{"formula": "Si substituting for Mo at the Σ9 (114)[1-10] symmetric tilt grain boundary in bcc Mo", "case": "Si boundary coverage Γ = 1/(0.21 nm²), extension normal to the boundary at 0 K with the in-plane lattice clamped, bicrystal with 36 sites, least width 4.5 Å and 14 Å between adjacent boundaries, its length with clean boundaries defining zero strain", "xc": "DFT (r2SCAN)", "distance between the Mo-Mo neighbours that the load stretches most (at 0% strain) [Å]": 3.17, "distance from the center of the largest void to the nearest nucleus at 0% strain [Å]": 2.1}